First-principles data

At the RPBE//rev-vdW-DF2 level, the elementary step C₂H₂* → CHC* + H* on the Ni-terminated (100) surface of δ-Ni₂Si (axes b < a < c) shows an activation barrier from the adsorbed reactant of 1.15 eV and an energy of the transition state relative to the gas-phase reactant of -0.28 eV.

At the harmonic transition-state theory on RPBE//rev-vdW-DF2 level, the decomposition of adsorbed Si(CH₃)₂(OC(CF₃)(CHC(CF₃)(O))) to adsorbed Si(CH₃)(OC(CF₃)(CHC(CF₃)(O))) and adsorbed CH₃ on Ru(0001) shows a log10 of the forward rate constant in s⁻¹ (200 °C) of 10.2, a log10 of the forward rate constant in s⁻¹ (300 °C) of 10.6, a log10 of the forward rate constant in s⁻¹ (400 °C) of 11.0 and a log10 of the backward rate constant in s⁻¹ (300 °C, per site at unit coverages) of 6.3.

At the r²SCAN+rVV10 level, the reaction Si-CH3 + NH3 → Si-NH2 + CH4 of one molecule with one Si-CH3 bond in hydrogenated amorphous silicon carbide (SiC:H) with 42% H (modelled as Si40C44H60) (at one 1.89 Å bond picked as typical, with the attacked Si bonded to 4 C, and the leaving C to 3 H and 1 Si at angles of 104°, 109° and 122° to the bond, in the product) (remark: the glass is a bond-switching model) shows a distance from the attacked Si to the molecule's N of 1.73 Å.

According to r²SCAN+rVV10//rev-vdW-DF2, CCHC(O)CCHC adsorbed on the Mo(110) surface (remark: the same calculation in rev-vdW-DF2 missed its lab check) has a formation energy (against CH4(g), H2O(g) and H2(g)) of 5.93 eV.

At the RPBE on rescaled r²SCAN geometries level, S bound to the Al vacancy in AlRu in Pm3̄m (S next to 8 Ru and 6 Al, including the vacancy's formation, S taken from H2S with release of H2, removed Al referred to the pure element) (remark: not checked against measurements) shows a solution energy (without zero-point energy) of 1.88 eV and a solution energy (with zero-point energy from r2SCAN) of 1.79 eV.

At the optB88-vdW//rev-vdW-DF2 level, AlF* on Rh(111) (1.01 nm² cell) (remark: not checked against measurements) shows a mean adsorption energy per adsorbate (negative if bound) (15.9 per nm²) of -2.74 eV.

At the ωB97M-V//ωB97X-D3(BJ) level, the reactant complex of the gas-phase oxidative addition Ru(acac)2(CO) + HCl → RuH(acac)2Cl(CO) (singlet; acac: acetylacetonate) (remark: not checked against measurements) shows an enthalpy at 298 K relative to the separated reactants of -46.0 kJ/mol.

At the PBEsol ΔSCF on r²SCAN+rVV10 geometries level, a surface Zn atom (bonded to 3 O, and to C and Zn of the adsorbate; 1.5 Å below the adsorbate-free surface's top heavy atom) beside intact adsorbed ZnMe2 on InGaZnO₄ (amorphous, bare surface) (coverage 0.86 per nm²) (remark: its lab check passed, but had no case like this; one small patch, and a learned potential made the glass; at best metastable, as a reacted form is lower) shows a core-level Zn 2p3/2 binding-energy shift (relative to the substrate's own line) of 0.36 eV.

At the transition-state theory on rev-vdW-DF2//r²SCAN+rVV10 level, H2O adsorbed on a full inhibitor layer of hexanethiol (bound by HexSH → C6H13S* + ½ H2; 6.1 per nm²) on bare W(110) (1.48 nm² cell, gas at 10 Pa) (remark: r2SCAN+rVV10 missed its lab check on layers' densities and losses; includes a rearrangement of the surface; the reference surface relaxed to a lower form) shows a log10 of the equilibrium fractional coverage by the intact molecule, ignoring reactions (250 °C) of -11.7.

At the HSE06 on r²SCAN+rVV10 geometries level, polar Pca2₁ HfO₂ containing Mg on 3.12% of cation sites together with compensating O-site vacancies on 1.56% of O sites ((111) film at +3% biaxial strain, one quasi-random Hf31MgO63 cell, uniform polarization reversal with the polar and spacer layers swapping roles) (remark: another path to the same state is lower) shows a calculated band gap (at the transition state) of 5.59 eV.

At the PBE0-D3(BJ)//ωB97X-D3(BJ) level, the gas-phase dissociative electron attachment e⁻ + MeOH → CH2OH⁻ + H (parent molecule: methanol) (remark: not checked against measurements) shows a thermochemical threshold energy at 0 K of 4.31 eV.

According to optB86b-vdW on r²SCAN geometries, sodium diffusing by the vacancy mechanism in Ti₅Si₃ in P6₃/mcm (on Ti's site, paired with a vacancy of Ti, rich limits set by the pure elements or spontaneous vacancies, ignoring other compounds) (remark: the same calculation in r2SCAN missed its lab check; diffusion in real samples may be far faster) has an activation energy of diffusion with equilibrium vacancies (Ti-rich) of 5.36 eV and an activation energy of diffusion with equilibrium vacancies (Si-rich) of 4.12 eV.

According to r²SCAN, the Σ51 (117)[1-10] symmetric tilt grain boundary in fcc Al (remark: this method missed its lab check) has a grain boundary energy of 0.605 J/m² and an excess volume per area of 0.32 Å.

At the HSE06 ΔSCF on r²SCAN geometries level, an O atom (of a hydroxyl; neighbours In at 2.17 Å (which has 6 O), In at 2.24 Å (6 O), In at 2.28 Å (6 O); H at 0.988 Å; 0.99 Å from the defect) at interstitial H (charge +1; as a hydroxyl; nearest metals In at 2.3 Å, Ga at 2.6 Å, In at 2.6 Å, In at 2.7 Å and Ga at 2.9 Å) in non-crystalline In–Ga–Zn oxide with [In]:[Ga]:[Zn] = 2:2:1 (remark: a learned potential made the glass; without the cell's charged background, about 0.2 eV higher per unit of positive charge) shows a core-level O 1s binding-energy shift (relative to its element's mean in the defect-free film) of 1.22 eV.

At the r²SCAN+rVV10 level, wurtzite-type GaN with indium substituted on 33.3% of the cation sites ((0001) film at +3% biaxial strain, one quasi-random Ga32In16N48 cell) (remark: not checked against measurements) shows a lattice constant a of 3.394 Å and a lattice constant c of 5.250 Å.

At the r²SCAN level, TiC in Fm3̄m shows a mean Bader charge of Ti of 1.79 e and a mean Bader charge of C of -1.79 e.